Simulation summary

r2SCAN predicts that ScAlCO (P63mc) (temperature: 100) has a c-axis phonon thermal conductivity κ_ph at T = 100 K (Boltzmann transport equation, r²SCAN meta-GGA) of 169.65 W/m-K.
r2SCAN gives In4PtSr (Cmcm) a net spin moment of 0.00 μ_B/atom.
r2SCAN predicts that Al4Fe5Si (C2/m) has a net spin moment of 0.00 μ_B/atom.
r²SCAN+rVV10 predicts that Sc5SiTe5 (C2/m) has an E_form of -1.31 eV atom⁻¹.